Computed values

Within DFT (PBE), phosphorus incorporated on the selenium sublattice (P_Se) in WSSe in P-6m2 (site fraction 1/8) (remark: doubtful: it includes the strain energy of another functional's geometry) is found to have a substitutional energy of 1.27 eV.

Within r2SCAN+rVV10, molybdenum tantalum sulfide (MoTaS4) in P-6m2 is found to have an electronic density of states near the Fermi level (within about 0.4 eV) of 0.320 states/eV per atom.